Simulation summary

Within HSE12s, TiAg (Fd-3m) (remark: doubtful: it includes the strain energy of another functional's geometry) is found to have a ΔE vs. R-3m order of -135.6 meV atom⁻¹.